low-density amorphous InGaZnO$_4$ (4.75 g/cm³), O atom (bonded to 1 In and 3 Zn; 3.88 Å from the defect) at an O vacancy (charge +2; the missing O was bonded to 2 In and 2 Zn; nearest metals Zn at 1.9 Å, Zn at 2.3 Å, In at 2.3 Å, In at 3.0 Å and Zn at 3.3 Å)
functional: HSE06 on r2SCAN geometries
remark: such values missed their lab check; a learned potential made the glass; the structure isn't a minimum in HSE06; includes a lasting rearrangement of the glass
NQCC C_Q for ¹⁷O: 2.98 MHz

amorphous SiO$_2$ with 4.1 OH/nm², reaction MoF6 → MoF5* + F* at a full inhibitor layer of acetylacetone (enol) (bound by Hacac → C5H7O2* + H*; 0.7 per nm²), 1.45 nm² cell, gas at 10 Pa
functional: transition-state theory on r2SCAN+rVV10
remark: not checked against measurements; a product has no bond to the surface, and might desorb; from a constrained structure, not a true saddle; one patch of a glass that a learned potential made; the product can fall back, so it assumes a further step that takes 1 s; the slab has a lower form; with estimated vibrations
log10 of the net rate per site in s⁻¹ at 250 °C, ignoring competing reactions: -1.7
log10 of the net rate per site in s⁻¹ at 400 °C, ignoring competing reactions: -4.1
log10 of the net rate per site in s⁻¹ at 550 °C, ignoring competing reactions: -5.5

reaction Ru(dmbd)(CO)3* → Ru(CH3C(CH)C(CH2)CH3)(CO)3* + H* on Ru(0001) precovered with 5.0 O per nm², 1.59 nm² cell, dmbd: 2,3-dimethylbutadiene
functional: harmonic transition-state theory on RPBE//rev-vdW-DF2
remark: may be too fast, as any rise to the separated fragments isn't counted
200 °C forward rate constant, log10(k/s⁻¹): 1.7
300 °C forward rate constant, log10(k/s⁻¹): 3.7
400 °C forward rate constant, log10(k/s⁻¹): 5.2
log10 of the reactive sticking coefficient at 300 °C, neglecting site blocking by the layer: -15.1

Ta(NtBu)(NEt2)3 adsorbed on hydroxylated monoclinic HfO2(-111), with 2.3 terminal OH and 2.3 bridging OH per nm², coverage 0.57 per nm², intact
functional: r2SCAN+rVV10
remark: at best metastable, as a reacted form is lower in r2SCAN+rVV10
surface deformation energy: 0.05 eV
distortion energy of the adsorbate, E$_{dist}$,ads: 0.08 eV
interaction energy of adsorbate and substrate frozen in their adsorbed geometries: -1.68 eV
nonlocal dispersion component of E$_{ads}$: -1.05 eV

reaction MoO2(acac)2* + H* → MoO2(acac)* + Hacac* on Mo(110), Hacac: acetylacetone (enol), acac: acetylacetonate
functional: optB88-vdW//rev-vdW-DF2
remark: this method puts whole depositions too far uphill
surface reaction energy ΔE, each adsorbate in its own cell: 0.03 eV